DFT results

crystal	space group	theory	result	experimental value
ScGe	#194	PBEsol	crystallographic density D_x 4.77 g/cc; formation energy ΔE_cp relative to the most competing phases 131 meV atom⁻¹; DOS at the Fermi level 0.50 per eV per atom	-
WO2	#14	r²SCAN+U	crystallographic density D_x 9.97 g/cc; formation energy ΔE_cp relative to the most competing phases 153 meV atom⁻¹	density 10.8 g/cm³